Simulation summary

* K2S3O10 (C2): r2SCAN+rVV10 mass density 2.33 g cm⁻³, energy relative to the most stable decomposition products 35 meV per atom, cohesive energy 4.28 eV atom⁻¹